First-principles data

Calculations on a neutral P vacancy (V_P) in HgP2 (space group P-3m1) (27-site supercell, μ_P at the P-rich limit) with rVV10 yield an E_form of 1.71 eV. Calculations on a neutral O interstitial in YInSe2 (space group R3m) (28-atom cell, from the pure elements) with hybrid DFT (HSE06) (remark: doubtful: it includes the strain energy of another functional's geometry) yield an E_form of -2.26 eV. With DFT (r2SCAN), we obtain for a neutral Ga vacancy (V_Ga) (site 1 of 2) in ordered In0.5Ga0.5N (space group Pc) (32-atom cell, chemical potentials of the pure elements) an E_form of 7.35 eV. Calculations on a neutral Sc vacancy (site 2 of 2) in Sc6S5 (space group C2/m) (33-atom cell, S-rich) with DFT (r2SCAN) yield an E_form of -2.15 eV.